Simulation summary

Within PET-OMAD-S (machine-learned potential), Ga2Al3B3N8 (Pm) is found to have a volume of 9 Å³/atom.
Sn substituting for Zr (site 2 of 2) in HfZr3N4 (R-3m) (1 in 12) was studied in SCAN, where its density of states within about 0.4 eV of the Fermi level equals 0.330 states/eV per atom.
Within rev-vdW-DF2, a 2D sheet of CdCl2-type MnCl2 (3L) (remark: not the ground state) is found to have an electron affinity of 5.0 eV.
Within GGA-PBEsol, a (010) slab of ordered AlP0.2As0.6Sb0.2 (No. 44) (film thickness 4.1 Å) (remark: doubtful: it includes the strain energy of another functional's geometry) is found to have a surface energy of 0.6 J/m2.
Within r²SCAN+SOC, Tl substituting for Cs in elpasolite Cs2LiYCl6 (Fm-3m) (1 in 8) (remark: doubtful: it includes the strain energy of another functional's geometry) is found to have a substitution energy of 2.7 eV.
A (010) slab of ordered Cd0.75Zn0.25Se (No. 8) (film thickness 10.5 Å) was studied in GGA-PBEsol, where its ionization energy equals 5.7 eV.
A (001) slab of fcc Cu (film thickness 5.5 Å) was studied in PBEsol+D3(BJ), where its density of states within about 0.2 eV of the Fermi level equals 0.279 states/eV per atom.
Cd4Zn2Te3S3 (No. 5) was studied in Stillinger-Weber (force field), where its transverse speed of sound in a polycrystal equals 2.303 km/s and its elastic Debye temperature equals 253.7 K.